DFT results

* Hf3Zr (Pmm2): GGA-PBEsol density of electronic states g(E) within roughly 0.2 eV on either side of the Fermi level 0.832 states/eV per atom, mean Fermi speed 3.253 10⁵ m/s
* FePd (P63/mmc), +2% biaxial strain in the (0001) plane, other dimensions held: GGA-PBE density of electronic states g(E) within roughly 0.2 eV on either side of the Fermi level 0.857 states/eV per atom, mean Fermi speed 3.461 10⁵ m/s, DOS spin polarization near EF -66.20 %, max. atomic spin moment ms 3.026 μB [lab value: unstrained FePd (CuAu (L1_0) type, ordered, P4/mmm): ordered moment = 2.9 μB (for Fe, extrapolated to 0 K, neutron diffraction and magnetization)]
* AgGaSSe (No. 160), at the lattice parameters of InGaSSe: optB88-vdW density of electronic states g(E) within roughly 0.2 eV on either side of the Fermi level 0.925 states/eV per atom, mean Fermi speed 2.999 10⁵ m/s
* ordered Zr0.5Ti0.5Si2 (No. 22): GGA-PBEsol density of electronic states g(E) within roughly 0.2 eV on either side of the Fermi level 0.365 states/eV per atom
* TaN (P63mc): GGA-PBEsol density of electronic states g(E) within roughly 0.2 eV on either side of the Fermi level 0.225 states/eV per atom, VRH shear modulus G 70.47 GPa, E_Hill 194.3 GPa, elastic constant C11 331.8 GPa, elastic constant C12 187.3 GPa, elastic constant C13 222.3 GPa [lab value: TaN (ε, P-62m): Young's modulus = 575.65 GPa (293 K)]
* HfZrSe3Te (No. 156), biaxially strained by +1% in the (0001) plane, cell otherwise fixed: rev-vdW-DF2 density of electronic states g(E) within roughly 0.2 eV on either side of the Fermi level 0.192 states/eV per atom
* Ni2PBr (No. 156), at the lattice parameters of Ni2PCl: GGA-PBEsol density of electronic states g(E) within roughly 0.2 eV on either side of the Fermi level 0.869 states/eV per atom, mean Fermi speed 2.146 10⁵ m/s, DOS spin polarization near EF -18.48 %, max. atomic spin moment ms 0.353 μB
* ordered Zr0.5Ti0.5N (No. 166), P = 5 GPa: GGA-PBEsol density of electronic states g(E) within roughly 0.2 eV on either side of the Fermi level 0.393 states/eV per atom
* WCrGe2Si2 (Amm2), +2% biaxial strain in the (100) plane, other dimensions held: GGA-PBE (remark: doubtful) density of electronic states g(E) within roughly 0.2 eV on either side of the Fermi level 0.213 states/eV per atom
* HfCo2Si (hafnium cobalt silicide) (No. 123): rev-vdW-DF2 density of electronic states g(E) within roughly 0.2 eV on either side of the Fermi level 0.681 states/eV per atom
* Pb2TiVO6 (P4/mmm): r²SCAN density of electronic states g(E) within roughly 0.2 eV on either side of the Fermi level 0.298 states/eV per atom
* RuFe2Pd intermetallic (No. 123), ε_biax = +1.5% in the (100) plane: WC (remark: not the ground state) density of electronic states g(E) within roughly 0.2 eV on either side of the Fermi level 1.546 states/eV per atom, DOS spin polarization near EF -27.38 %, max. atomic spin moment ms 2.785 μB
* Ca3Zr3Sn2C2 (calcium zirconium tin carbide) (No. 115): PW91 density of electronic states g(E) within roughly 0.2 eV on either side of the Fermi level 0.511 states/eV per atom
* ordered Sn0.5Ge0.5Se2 (No. 164): DFT-LDA density of electronic states g(E) within roughly 0.2 eV on either side of the Fermi level 0.195 states/eV per atom
* MgFeO3 (magnesium iron oxide) (No. 148), ε_biax = +4.5% in the (0001) plane: BLYP density of electronic states g(E) within roughly 0.2 eV on either side of the Fermi level 0.603 states/eV per atom, DOS spin polarization near EF -100 %, max. atomic spin moment ms 1.645 μB
* MnFe4Co3 intermetallic (No. 35), ε_biax = +1.5% in the (001) plane: WC density of electronic states g(E) within roughly 0.2 eV on either side of the Fermi level 1.043 states/eV per atom, DOS spin polarization near EF -11.46 %, max. atomic spin moment ms 2.638 μB